First-principles data

Ir substituting for one Co atom at a depth of 3.0 Å in Co/Si-terminated CoSi(100) by RPBE on rescaled rev-vdW-DF2 geometries (remark: the same calculation in rev-vdW-DF2 missed its lab check on pure metals) → E_segr from a like site at 4.3 Å depth to this site (negative if exothermic) -0.09 eV